## tetragonal BaZnGa2Al in I-4m2, Al(i)^0 center, 25 atoms per supercell
PBEsol+U results
density of states within about 0.4 eV of the Fermi level: 0.314 states/eV per atom

## tetragonal Ca2MgPt7P3 in I-4m2, V(Ca)^0 center, 26 atoms per supercell
LDA results
density of states within about 0.4 eV of the Fermi level: 0.375 states/eV per atom

## tetragonal LaPt2Zn4 in P4_2/mnm
r2SCAN+SOC results
density of states within about 0.4 eV of the Fermi level: 0.375 states/eV per atom

## L21 FeCo2Ga, Na(Fe) center, 1/8 substitution
BEEF-vdW results
remark: doubtful: the average over energy may be far from the value at the Fermi level itself, and can even change the other way
density of states within about 0.4 eV of the Fermi level: 0.488 states/eV per atom
spin polarisation near the Fermi level: -0.76 %

## V2W in I4/mmm, neutral O interstitial, 27-atom cell
r2SCAN-L results
density of states within about 0.4 eV of the Fermi level: 0.971 states/eV per atom

## tetragonal Mo2RhCo in P4/mmm, W(Mo) center, 1/16 substitution
HISS results
density of states within about 0.4 eV of the Fermi level: 0.390 states/eV per atom

## orthorhombic ordered Be2Hf0.25Zr0.75 in Fmmm
optB86b-vdW results
density of states within about 0.4 eV of the Fermi level: 0.680 states/eV per atom

## monoclinic Zr10AlSnSb4 in C2
MS1 results
density of states within about 0.4 eV of the Fermi level: 0.696 states/eV per atom